Simulation summary

Task: estimate the DFT-r2SCAN result for Ge on As's site at the As core of the 30° Shockley partial in GaAs (space group F-43m) (Burgers vector 1/6⟨112⟩, line along ⟨110⟩, glide plane (111), core structure: glide set, with its core atoms paired along the line, one defect per 16.0 Å of line) (remark: this method missed its lab check in Si; includes the potential of a charged line, which depends on the cell).
Answer: binding energy to the dislocation in charge state -1 (positive = attractive) 0.61 eV

Q: What does HSE06 on r2SCAN geometries give for interstitial Co at the perfect 60° dislocation in Si (space group Fd-3m, #227) (Burgers vector 1/2⟨110⟩, line along ⟨110⟩, glide plane (111), core structure: glide set, with a 5/7 ring and its core atoms paired along the line, one defect per 15.4 Å of line) (remark: the same calculation in r2SCAN missed its lab check)?
A: The binding energy to the dislocation in charge state +1 (positive = attractive) is 0.22 eV and the binding energy to the dislocation in charge state 0 (positive = attractive) is 0.60 eV.

Q: What does HSE06 on r2SCAN geometries give for Ni on B's site at the perfect screw dislocation in BN (space group F-43m) (Burgers vector 1/2⟨110⟩, line along ⟨110⟩, lowest core structure found, one defect per 10.2 Å of line) (remark: the same calculation in r2SCAN missed its lab check in Si)?
A: The binding energy to the dislocation in charge state -1 (positive = attractive) is 2.05 eV and the binding energy to the dislocation in charge state 0 (positive = attractive) is 1.80 eV.

Q: What does HSE06 on r2SCAN geometries give for V_Se at the perfect screw dislocation core in ZnSe (space group F-43m, #216) (b = 1/2⟨110⟩, u = ⟨110⟩, minimum-energy core found, linear defect density of one per 16.0 Å) (remark: the same calculation in r2SCAN missed its lab check in Si; the core shifts or is rebuilt, so it depends on the defects' spacing)?
A: The defect–dislocation binding energy at EF = EV + 0.13 eV, positive for attraction is 1.33 eV and the defect–dislocation binding energy at EF = EV + 2.31 eV, positive for attraction is 1.50 eV.

Task: estimate the DFT-r2SCAN result for C_P at the P core of the 30° Shockley partial dislocation in InP (space group F-43m, #216) (Burgers vector 1/6⟨112⟩, line along ⟨110⟩, glide plane (111), core structure: glide set, with its core atoms paired along the line, one defect per 16.7 Å of line) (remark: this method missed its lab check in Si; includes the potential of a charged line, which depends on the cell).
Answer: binding energy to the dislocation in charge state -1 (positive = attractive) 0.37 eV

Task: estimate the dielectric-dependent r2SCAN hybrid on r2SCAN geometries result for tungsten replacing silicon at the carbon-core 90° Shockley partial basal dislocation in SiC (space group P6_3mc, #186) (4H polytype, Burgers vector 1/3⟨1-100⟩, line along ⟨11-20⟩, glide plane (0001), core structure: glide set, with the double-period reconstruction, one defect per 12.3 Å of line) (remark: the same calculation in r2SCAN missed its lab check in Si).
Answer: defect–dislocation interaction energy at EF = Eg/2 above the VBM, attraction counted as positive, charge 0 at the core and +1 in bulk 2.16 eV

Task: estimate the RPBE result for Zr on Co's site at the basal ⟨a⟩ edge dislocation in Co (space group P63/mmc) (Burgers vector 1/3⟨11-20⟩, line along ⟨1-100⟩, glide plane (0001), one defect per 8.7 Å of line) (remark: the same calculation in r2SCAN missed its lab check in other metals).
Answer: segregation energy to the dislocation, sign chosen so that positive means attraction 0.83 eV

Q: What does dielectric-dependent r2SCAN hybrid on r2SCAN geometries give for interstitial Na at the threading screw (c-type) dislocation in GaN (space group P63mc) (Burgers vector [0001], line along [0001], lowest core structure found, one defect per 10.4 Å of line) (remark: the same calculation in r2SCAN missed its lab check in Si)?
A: The binding energy to the dislocation in charge state +1 (positive = attractive) is 1.81 eV.

Task: estimate the DFT-PBEsol result for Sb substituting for W at a ⟨100⟩ edge dislocation in W (space group Im-3m, #229) (slip vector ⟨100⟩ on (011), line sense along ⟨011⟩, one defect per 8.9 Å of dislocation length) (remark: the same calculation in r2SCAN missed its lab check).
Answer: segregation energy to the dislocation, sign chosen so that positive means attraction 2.26 eV

Q: What does DFT-r2SCAN give for V_C at the 90° Shockley partial dislocation line in C (space group Fd-3m, #227) (Burgers vector 1/6⟨112⟩, line along ⟨110⟩, glide plane (111), core structure: glide set, with the double-period reconstruction, one defect per 10.1 Å of line) (remark: this method missed its lab check in Si)?
A: The defect–dislocation binding energy at EF = EV + 0.01 eV, positive for attraction is 2.75 eV and the defect–dislocation binding energy at EF = EV + 3.88 eV, positive for attraction is 3.03 eV.

Q: What does HSE06 on r2SCAN geometries give for C on P's site at the P core of the 30° Shockley partial in GaP (space group F-43m) (Burgers vector 1/6⟨112⟩, line along ⟨110⟩, glide plane (111), core structure: glide set, with its core atoms paired along the line, one defect per 15.4 Å of line) (remark: the same calculation in r2SCAN missed its lab check in Si; includes the potential of a charged line, which depends on the cell)?
A: The binding energy to the dislocation in charge state -1 (positive = attractive) is 0.51 eV.